Computed values

CuSn (P4/mmm) by PET-MAD-S 1.6 (machine-learned potential) (remark: without LO-TO splitting) → highest phonon wavenumber at q = 0 (without LO–TO splitting) 105 cm-1
Pt1 S5 Se3 Sn3 (Pm) by MACE-MPA-0+D3(BJ) (machine-learned potential) (remark: without LO-TO splitting) → highest phonon wavenumber at q = 0 (without LO–TO splitting) 319 cm-1
TiMoN2 (P-6m2), on the lattice of HfMoN2 by DFT (PBEsol) (remark: without LO-TO splitting) → highest phonon wavenumber at q = 0 (without LO–TO splitting) 545 cm-1
Al1 B1 N2 (R3m), +2% biaxial strain in the (0001) plane by DFT (PBEsol) (remark: without LO-TO splitting) → highest phonon wavenumber at q = 0 (without LO–TO splitting) 1018 cm-1
Ga7AlAs8 (P-4m2) by DFT (PBEsol) (remark: without LO-TO splitting) → highest phonon wavenumber at q = 0 (without LO–TO splitting) 380 cm-1
Ba2 O6 Ta1 Ti1 (P4/mmm) by PET-OMat-S (machine-learned potential) (remark: without LO-TO splitting) → highest phonon wavenumber at q = 0 (without LO–TO splitting) 557 cm-1
hcp Fe (P63/mmc) by DFT (PBEsol) (remark: without LO-TO splitting) → highest phonon wavenumber at q = 0 (without LO–TO splitting) 342 cm-1
4H-Ge (P63/mmc), +3% biaxial strain in the (10-10) plane, other dimensions held by PET-MAD-S 1.6 (machine-learned potential) (remark: without LO-TO splitting) → highest phonon wavenumber at q = 0 (without LO–TO splitting) 272 cm-1 [expt.: unstrained Ge (diamond, Fd-3m): highest zone-centre phonon = 300.7 cm⁻¹ (single crystal, 298 K, Raman scattering)]